Calculated properties

Q: What does DFT (r2SCAN) give for ZrHfSc in Pmmn, #59?
A: The volume is 23 Å³ per atom.

Q: What does DFT (r2SCAN) give for RbAlF4 (rubidium tetrafluoroaluminate) in P4/mbm, #127?
A: The calculated gap's slope with the logarithm of the volume is -5.91 eV, the gap's slope with pressure is 114.2 meV per GPa and the calculated least direct gap's slope with the logarithm of the volume is -6.48 eV.

Q: What does HSEsol give for half-Heusler BiMgLi?
A: The volume is 25 Å³ per atom.

Task: estimate the DFT (r2SCAN) result for FeNiSb4 in P2/m.
Answer: density 7.99 g/cm³, energy above competing phases 41 meV/atom, cohesive energy 3.31 eV/atom and states at Fermi level 0.25 per eV per atom
Experiment gives Fe0.5Ni0.5Sb2 (alloy, loellingite, Pnnm) a density of 8.12 g/cm³.

Task: estimate the r2SCAN with spin-orbit coupling result for Cs3Au3As2 in R-3m.
Answer: spin splitting at the valence edge in r2SCAN 0.000 meV, Rashba coefficient of the valence edge in r2SCAN 0.00 eV Å, spin splitting at the conduction edge in r2SCAN 0.000 meV, Rashba coefficient of the conduction edge in r2SCAN 0.00 eV Å and valley splitting of the valence edge in r2SCAN 0.000 meV

Task: estimate the DFT-PBE result for AuSrLiGe in P3m1, #156.
Answer: energy of formation -0.3 eV per atom

Q: What does DFT (r2SCAN) give for WTiSrO6 in F-43m, #216?
A: The energy of formation is -2.9 eV per atom.

Task: estimate the r2SCAN+rVV10 result for CuSi2O5 in Cmc21, #36.
Answer: density 3.21 g/cm³ and cohesive energy 5.93 eV/atom